Simulation summary

## Li4In7AlGe4Sb4 in P2
r2SCAN+rVV10 results
G: 31 GPa
Young's modulus: 77 GPa

## NaCoPtO4 in Imma
r2SCAN results
ΔH_f: -1.21 eV atom⁻¹

## GdFeNi2 in P63/mmc
r2SCAN results
G: 62 GPa
Young's modulus: 161 GPa

## Ga4SnS4 in Pa-3, (111) surface
r2SCAN results
remark: may be polar
γ_surf: 0.72 J m⁻²